Computed values

compound, system, method, remark, result
a-InGaZnO (In:Ga:Zn = 1:3:6), "Zn atom (bonded to 4 O; to 5 O without the defect; 3.29 Å from the defect) at an O vacancy (charge +2; the missing O was bonded to 1 Ga and 3 Zn; nearest metals Ga at 2.1 Å, Zn at 2.4 Å, Zn at 2.4 Å, Zn at 2.6 Å and Zn at 2.9 Å)", r2SCAN, "not checked against measurements; a learned potential made the glass; includes a lasting rearrangement of the glass; without the cell's charged background, about 0.2 eV higher per unit of positive charge; with the core hole its sign may differ", "ΔE_B(Zn 1s, initial state) with respect to the pristine-film Zn average 0.15 eV; initial-state ΔBE(Zn 1s) vs. the same atom without the defect 0.13 eV"
amorphous Si3N4 with surface densities of 4.3 NH2 and 4.3 NH per nm², "HfCl4 adsorbed on a full inhibitor layer of benzoic acid (bound by PhCOOH + NH2* → C7H5O2* + NH3; 4.3 per nm²), less one molecule per cell,, surface cell area 1.16 nm²", ωB97M-V//r2SCAN+rVV10, not checked against measurements; one patch of a glass that a learned potential made; the slab has a lower form, "adsorption energy for molecular (undissociated) adsorption, negative if favourable -0.73 eV"